First-principles data

Calculations on Cl⁻ production by DEA to gas-phase SiHClBr with SiHBr as the neutral fragment with PBE0-D3(BJ)//ωB97X-D3(BJ) (remark: not checked against measurements) yield a thermochemical threshold energy at 0 K of -0.02 eV.
With r2SCAN-D4//ωB97X-D3(BJ), we obtain for the reaction PbOCl₂(g) + e⁻ → PbCl₂⁺(g) + O⁻(g) + e⁻ (remark: not checked against measurements) a thermochemical threshold energy at 0 K of 9.41 eV.